Calculated properties

Crystal	Symmetry	System	Functional	Remark	E − E(P4mm order, 17% unlike pairs) [meV atom⁻¹]
ZrNbCN	#99	P4mm order with 33% unlike pairs	optB88-vdW	doubtful: it includes the strain energy of another functional's geometry	-10.38